First-principles data

LDA run on Ru2O5 [C2/c], O-site Cl (ClO) (site 3 of 3), sublattice concentration 1/20 (remark: doubtful: it includes the strain energy of another functional's geometry) finished: substitution energy E_sub = 2.55 eV
HSE06 run on ordered Cd0.5Zn0.5Te [Pmc2_1], (110) surface, film 7.7 angstroms in thickness finished: IP = 5.79 eV
HSE06 run on ordered Mg0.125Zn0.875O [C2/m], neutral vacancy on the O sublattice (VO) (site 1 of 4), simulation box of 48 atoms finished: average outward relaxation of the first-neighbor shell around the defect = -0.052 Å, maximum host-atom displacement Δr_max = 0.207 Å
BEEF-vdW run on Co2Pt6Ni [Fmmm], (010) surface, film 22.5 angstroms in thickness finished: work function Φ = 5.61 eV
r2SCAN run on NbNi2Sn [Fm-3m] finished: density of electronic states g(E) within roughly 0.4 eV on either side of the Fermi level = 0.613 states/eV per atom
HSE06 run on Sn2As2Se5 [P-3m1], Se-site S (SSe) (next to 3 As), sublattice concentration 1/20 (remark: doubtful: the cells may differ in a second way, such as a distortion that only some of them made, so their differences needn't come from the stated change) finished: theoretical max. energy gap near EF = 0.360 eV
LDA run on ZrNbIr10 [C2/m] finished: theoretical band gap = 0.00 eV
MS2 run on Li10N3Br [P-6m2], neutral Li vacancy (12-fold site), 28-atom cell, from the pure elements finished: energy of formation = 2.46 eV
PBEsol run on Cs2UBr6 [Fm-3m] finished: E_f = -1.70 eV per atom
PBEsol run on wurtz-stannite Cu2HgSiSe4, Hg-site W (WHg), sublattice concentration 1/4 (remark: doubtful: the moment doesn't fit the electron count, so bands are partly filled on this k-mesh) finished: total spin magnetic moment of the cell = 1.887 μ_B, max. atomic spin moment ms = 0.851 μ_B
PBEsol run on Tl2HfSe3 [P2_1/m], (010) surface, film 5.9 angstroms in thickness finished: IP = 5.33 eV
r2SCAN run on Hf2Ni2Au [P4/mbm] finished: density of electronic states g(E) within roughly 0.2 eV on either side of the Fermi level = 0.503 states/eV per atom
PBEsol run on HfTiInAl [P4mm] finished: density of electronic states g(E) within roughly 0.4 eV on either side of the Fermi level = 0.757 states/eV per atom
mBEEF run on Sc4InSnC2 [P-6m2], Sc-site Ta (TaSc) (site 1 of 2), sublattice concentration 1/16 finished: density of electronic states g(E) within roughly 0.4 eV on either side of the Fermi level = 0.381 states/eV per atom
r2SCAN run on Ga2Al6N4Sb3As [Cm] (remark: doubtful: it includes the strain energy of another functional's geometry) finished: E_f = -0.43 eV per atom
MS1 run on SrAg2SbAs [P4/nmm], (100) surface, film 9.2 angstroms in thickness finished: work function Φ = 4.20 eV